First-principles data

According to HSE, low-density amorphous InGaZnO4 (5.24 g/cm³) with one O atom replaced by F (at an O site originally bonded to Ga at 1.91 Å, Zn at 1.95 Å, In at 2.17 Å) (remark: a learned potential made the glass; not checked against measurements; one site in one model) has a trap depth Ec − Et (+1/−1) of -0.09 eV. At the HSE06 (relaxed in HSE06) level, O vacancy in amorphous In–Ga–Zn–O with a cation ratio In:Ga:Zn of 1:1:2 (mean over samples) (remark: a learned potential made the glass; not checked against measurements; the RPA puts such levels lower in energy) shows an energy of the conduction band minimum relative to the (+2/0) transition level, between each charge state's most favourable site of 0.01 eV. At the HSE06 (relaxed in HSE06) level, substitutional N at the O site in a-InGaZnO with In:Ga:Zn = 2:3:1 (at an O site originally bonded to Ga at 1.85 Å, Ga at 2.02 Å, In at 2.09 Å) (remark: a learned potential made the glass; not checked against measurements, and a related check on crystals missed; one site in one model; includes a lasting rearrangement of the glass) shows a trap depth Ec − Et (0/−1) of 0.77 eV, a trap level Et − Ev (+1/−1) of 2.08 eV and a trap level Et − Ev (0/−1) of 1.91 eV. At the r²SCAN level, substitutional N at the O site in a-InGaZnO with In:Ga:Zn = 10:1:1 (at an O site originally bonded to In at 2.09 Å, In at 2.15 Å, In at 2.26 Å, In at 2.42 Å) (remark: a learned potential made the glass; not checked against measurements, and a related check on crystals missed; a single hole may be bound too weakly; one site in one model) shows a trap depth Ec − Et (0/−1) of 0.43 eV and a trap level Et − Ev (0/−1) of 0.59 eV. According to HSE, F on O's site in amorphous In-Ga-Zn oxide (In:Ga:Zn = 2:1:2) (at an O site originally bonded to Ga at 1.82 Å, Ga at 1.85 Å, Zn at 1.98 Å) (remark: a learned potential made the glass; not checked against measurements; one site in one model; includes a lasting rearrangement of the glass) has a trap depth Ec − Et (+1/−1) of -0.90 eV. According to DD-PBE0, substitutional N at the O site in a-InGaZnO with In:Ga:Zn = 3:1:2 (at an O site originally bonded to In at 2.03 Å, In at 2.05 Å, In at 2.08 Å) (remark: a learned potential made the glass; not checked against measurements, and a related check on crystals missed; a single hole may be bound too weakly; one site in one model) has a trap depth Ec − Et (+1/0) of 2.01 eV, a trap depth Ec − Et (0/−1) of 0.46 eV, a trap level Et − Ev (+1/0) of 0.99 eV and a trap level Et − Ev (0/−1) of 2.54 eV. According to HSE, the Cl_O defect in a-In-Zn-O (In/Zn = 2/1) (at an O site originally bonded to In at 2.05 Å, In at 2.10 Å, In at 2.20 Å, In at 2.34 Å) (remark: a learned potential made the glass; not checked against measurements; one site in one model; includes a lasting rearrangement of the glass) has a trap depth Ec − Et (+1/−1) of -1.60 eV. At the HISS level, the Cl_O defect in a-In-Ga-O (In/Ga = 3/1) (mean over sites) (remark: a learned potential made the glass; not checked against measurements; some sites trap no further electrons; some of its traps are shallow in r2SCAN, and may ionise in a larger cell) shows a trap depth Ec − Et (+1/−1) of -0.54 eV. At the HSE06 (relaxed in HSE06) level, F on O's site in amorphous In-Ga oxide (In:Ga = 1:1) (at an O site originally bonded to Ga at 1.84 Å, Ga at 1.86 Å, In at 2.08 Å) (remark: a learned potential made the glass; not checked against measurements; one site in one model; includes a lasting rearrangement of the glass) shows a trap depth Ec − Et (+1/−1) of -1.23 eV. According to HSE06 (relaxed in HSE06), an interstitial O2 molecule in amorphous In-Ga-Zn oxide (In:Ga:Zn = 4:1:1) (at a site beside a void where it rests at charge 0 as a triplet O2 molecule, with O bonded to no metal, and O bonded to no metal) (remark: a learned potential made the glass; not checked against measurements, and a related check on crystals missed; one site in one model) has a trap depth Ec − Et (0/−2) of 0.80 eV, a trap depth Ec − Et (0/−1) of 0.82 eV and a trap depth Ec − Et (−1/−2) of 0.78 eV. At the r²SCAN+rVV10 + SOC level, In-for-B substitution in a suspended h-BN monolayer (remark: the electrons may not be bound; the conduction band edge is a weakly bound state; such values missed their lab check) shows a trap depth Ec − Et (−1/−2) of -0.44 eV. According to DD-PBE0, oxygen interstitial (O_i) in a-In-Ga-Zn-O with In:Ga:Zn = 3:1:1 (at a site where it rests at charge 0 as a peroxide ion, with O bonded to In at 2.23 Å, In at 2.26 Å, and O bonded to In at 2.08 Å, Ga at 2.14 Å) (remark: a learned potential made the glass; not checked against measurements, and a related check on crystals missed; a single hole may be bound too weakly; one site in one model) has a trap depth Ec − Et (0/−1) of 0.02 eV, a trap depth Ec − Et (−1/−2) of 1.10 eV, a trap level Et − Ev (0/−1) of 3.15 eV and a trap level Et − Ev (−1/−2) of 2.07 eV. According to DD-PBE0, substitutional Cl at the O site in a-InGaZnO with In:Ga:Zn = 1:1:4 (at an O site originally bonded to Ga at 1.85 Å, Ga at 1.85 Å, Zn at 1.92 Å) (remark: a learned potential made the glass; not checked against measurements; one site in one model; includes a lasting rearrangement of the glass) has a trap depth Ec − Et (+1/−1) of -0.32 eV. At the HSE06 (relaxed in HSE06) level, amorphous In2O3 containing an H_i defect (mean over samples) (remark: a learned potential made the glass; not checked against measurements; the RPA puts such levels lower in energy) shows an Ec − E(+1/-1) between the ground-state sites of the two charge states (q = -1: hydride only) of -1.35 eV.